Calculated properties

SiGeC3 (space group Cm); vdW-DF3-opt1 (remark: doubtful: it includes the strain energy of another functional's geometry); energy of mixing from Si2C3 and Ge2C3 in the Cm structure -2.530 meV/atom